First-principles data

r2SCAN molecular dynamics gives the recoil ejection of H from the surface of Si(100)-(2×1) with 0.5 ML OH and 0.5 ML H, one of each on every dimer, OH on the same side of every dimer in the row (H bonded to 1 surface Si atom and 0.64 Å lower than the highest atom, initial velocity along the outward normal, 1.18 nm² supercell, T = 0 K) (remark: not checked against measurements) an outward kinetic energy left to the H once it has escaped (estimated after a recoil of 3.692 eV) of 0.09 eV and an outward kinetic energy left to the H once it has escaped (estimated after a recoil of 5.186 eV) of 1.64 eV.
rev-vdW-DF2 gives CH2CH2OH adsorbed on Ir(111) precovered with 7.8 CO per nm² (1.03 nm² cell) (remark: this method missed its lab check on clean surfaces; the layer rearranges into a higher form than its reference, and a lower one may exist) a formation energy (against CH4(g), H2O(g) and H2(g)) of 1.87 eV and a change in adsorption energy from the clean surface (positive if weaker) of 0.72 eV.
LAK ΔSCF on r2SCAN geometries predicts that a Ga atom (neighbours O at 1.80, 1.84, 1.88 and 1.90 Å; nearest metal Zn at 3.11 Å) in amorphous Ga-Zn-O with Ga:Zn = 1:2 (sample 5, generated by quenching, no defect introduced) (remark: not checked against measurements; a learned potential made the glass) has a core-level Ga 2p binding-energy shift (relative to its element's mean in the defect-free film) of -0.21 eV.
PBE0-D3(BJ)//ωB97X-D3(BJ) gives the gas-phase insertion reaction of SiF2 with Pt(CH3)2(CO)2 giving Pt(SiF2CH3)(CH3)(CO)2 (remark: the same calculation in ωB97M-V missed its lab check on activation energies) an activation enthalpy at 298 K (from separated reactants, singlet path) of -13.4 kJ/mol.
r2SCAN+rVV10 predicts that an N atom (in C2H6N; bonded to 2 C, and to 2 Ta of the surface) of the adsorbed product of the step Ti(NMe2)4 → Ti(NMe2)3* + NMe2* on uncovered (110) face of tantalum (coverage 0.81 × 10¹⁴ cm⁻²) (remark: the product may have lower forms) has a shortest bond length N-C of 1.47 Å, a longest bond length N-C of 1.48 Å, a shortest bond length N-Ta (to the surface) of 2.24 Å, a longest bond length N-Ta (to the surface) of 2.25 Å and a height above the adsorbate-free surface's top heavy atom of 1.9 Å.
r2SCAN ΔSCF on r2SCAN+rVV10 geometries predicts that an O atom (in HMnO; bonded to H and Mn; accepting an H bond from O) of the adsorbed product of the step O-Mn(EtCp)* + H2O → O-Mn(OH)* + EtCpH (earlier: Mn(EtCp)2 binds at O-H and loses EtCp as EtCpH) on (101) surface of α-cristobalite SiO2 with a single-silanol density of 4.9 nm⁻² (coverage 0.61 × 10¹⁴ cm⁻²) (remark: not checked against measurements; the product may have lower forms) has a core-level O 1s binding-energy shift (relative to O bonded to 2 H in gaseous H2O) of -2.32 eV, an initial-state part of the O 1s shift (relative to O bonded to 2 H in gaseous H2O) of 0.10 eV and a final-state (screening) part of the O 1s shift (relative to O bonded to 2 H in gaseous H2O) of -2.42 eV.
PBEsol on HSE06 geometries gives a nitrogen vacancy next to a magnesium atom occupying an aluminum lattice site in AlN (charge -1, spin 1/2, about Cs symmetry, nucleus: Al with 3 N at 1.90 Å, with the most spin) a net spin on the atom (in its Voronoi cell) of 0.250 electrons.
DFT (r2SCAN) gives Ga_i near the a-Al2O3/a-InGaZn4O7 interface (on the a-Al2O3 side, 4.6 Å from interface 2, bonds to O: 4 at charge +3, 1 at charge +1) (remark: one site in one model; includes a wider rearrangement of the stack; the defect moves or rebonds away from this site; not converged with the cell's size; its depth differs with its charge; the same calculation in HSE06 missed its lab check) an effective correlation energy U (charge +2) of -2.60 eV.
binary-encounter-Bethe (BEB) theory on G0W0 levels//ωB97X-D3(BJ) predicts that gaseous BMe2Br (name: bromodimethylborane) (remark: not checked against measurements) has an electron energy at the peak of the ionization cross section of 67 eV.
r2SCAN ΔSCF on r2SCAN+rVV10 geometries predicts that a surface Ga atom (bonded to H and 3 N; 0.1 Å above the adsorbate-free surface's top heavy atom; one of 2 alike) beside reacted trisilylamine (split into H7NSi3 (on N) and 2 × H (on Ga)) on bare GaN(10-10) surface (coverage 1.01 × 10¹⁴ cm⁻²) (remark: its lab check passed, but had no case like this; its calibration, in a metal, may not carry over; other products may be lower) has a core-level Ga 2p3/2 binding energy (from the vacuum level of the adsorbate-free surface, calibrated to one measured line) of 1121.93 eV.
PBE0-D3(BJ)//ωB97X-D3(BJ) gives the gas-phase dissociative electron attachment e⁻ + P(NH2)(NHtBu)2 → P(NH2)(NHtBu) + NHtBu⁻ (remark: not checked against measurements) a thermochemical threshold energy at 0 K of 2.48 eV.
LAK on r2SCAN geometries gives an In atom (with a share of the trapped electrons; neighbours O at 2.13, 2.16, 2.16 and 2.58 Å; nearest metal Zn at 2.59 Å; 2.55 Å from the defect) at an O vacancy holding one H (charge -1; as H on metal; the missing O was bonded to 1 In, 1 Ga and 1 Zn; nearest metals Ga at 1.8 Å, Zn at 2.1 Å, In at 2.6 Å, Zn at 3.0 Å and Ga at 3.2 Å) in amorphous 1:2:1 indium-gallium-zinc oxide (remark: such values missed their lab check, which had only other elements; a learned potential made the glass; it may ionize in a larger cell; metals trap two of the electrons, and in HSE06 such forms are almost never as stable as charge +1) a quadrupole coupling C_Q of ¹¹⁵In of -303 MHz and a field-gradient asymmetry η of 0.28.
RPBE//rev-vdW-DF2 predicts that cleavage of bromine from surface-bound SiBrCl, with SiCl and Br both staying adsorbed, on Mo5Si3(110) terminated by silicon has an activation barrier from the adsorbed reactant of 0.65 eV.
r2SCAN+rVV10//rev-vdW-DF2 predicts that the reaction Rh(C2H4)2(acac)* → Rh(C2H4)(acac)* + C2H4* on Rh(111) precovered with 10.2 Si per nm² (1.57 nm² cell, acac: acetylacetonate) (remark: the same calculation in rev-vdW-DF2 missed its lab check on clean surfaces' barriers; no saddle was found on the path; the slab's lower magnetic state isn't used; the clean surface's value is doubtful; further bonds break past the saddle; it binds differently on the clean surface) has an energy of the proposed path's top less that on the clean surface, both relative to the gas of -0.88 eV.
PBEsol (partly with r2SCAN force constants) + T-matrix and Boltzmann transport predicts that a boron atom occupying an oxygen lattice site in wurtzite BeO (defects of charge -3, no scattering by free electrons or holes, mean over crystal directions) (remark: the same calculation in r2SCAN missed its lab check on dopants that give free carriers; the defect's scattering is probably a little low) has a threshold defect concentration (lowering the lattice thermal conductivity at 300 K by 10%) of 4.6e+18 cm⁻³ and a threshold defect concentration (lowering the lattice thermal conductivity at 300 K by 50%) of 5.5e+19 cm⁻³.
ωB97M-V/SMD//B3LYP-D4 gives the intermediate in the aqueous cleavage of the Si-O bond of Si(OSiH3)(CH3)2-OSiH3 (a cluster model of a low-k organosilicate) by OH⁻ with N(CH3)4⁺ (3 further explicit waters, etchant at 1 mol/L, its parts already together, associative path; at this point: adduct) a Si-O Wiberg bond order (bond to the leaving group) of 0.43, an intrinsic atomic orbital charge on the central Si of 1.64 e and an intrinsic atomic orbital charge on the leaving O of -1.02 e.